Calculated properties

DFT-HSE06 gives orthorhombic ZnGaPO4F2 (Pna2_1, orthorhombic) a net spin moment of 0.00 μ_B/atom.
HSEsol predicts that triclinic Cd8HgAg15Ge7BSe32 (P1, triclinic) has a net spin moment of 0.00 μ_B/atom.
DFT-r2SCAN predicts that tetragonal Al4FeMn2Si2 (I4/mmm, tetragonal) has a net spin moment of 0.00 μ_B/atom.
r2SCAN+rVV10 predicts that rhombohedral Hf4CsON5 (R-3m, rhombohedral) has a net spin moment of 0.00 μ_B/atom.
DFT-r2SCAN gives cubic Cd3AgO4 (Pm-3m, cubic) a net spin moment of 0.00 μ_B/atom.
DFT-r2SCAN predicts that D019 GaTi3 has a net spin moment of 0.00 μ_B/atom.
DFT-r2SCAN predicts that tetragonal Mn2USi2 (I4/mmm, tetragonal) has a net spin moment of 0.00 μ_B/atom.
r2SCAN+rVV10 gives orthorhombic Zn8MgP2Se6 (Imm2, orthorhombic) a net spin moment of 0.00 μ_B/atom.
r2SCAN+rVV10 gives trigonal Na3C7H2 (P321, trigonal) a net spin moment of 0.00 μ_B/atom.
DFT-r2SCAN predicts that rhombohedral BiLa3O6 (R-3, rhombohedral) has a net spin moment of 0.00 μ_B/atom.
DFT-r2SCAN predicts that trigonal W4Ti3C7 (P3m1, trigonal) has a net spin moment of 0.00 μ_B/atom.
DFT-r2SCAN predicts that orthorhombic Al4GaN5 (Cmc2_1, orthorhombic) has a net spin moment of 0.00 μ_B/atom.